Computed values

am-InGaZnO4, O atom (bonded to 3 In and 1 Ga; 2.65 Å from the defect) at interstitial H (charge -1; as H on metal; nearest metals Ga at 1.6 Å, In at 2.5 Å, In at 2.8 Å, In at 3.1 Å and Ga at 3.2 Å) | LAK on r²SCAN geometries (remark: such values missed their lab check; a learned potential made the glass; usually not the lowest form at this charge) | electric quadrupole coupling constant C_Q of the O-17 nucleus 1.88 MHz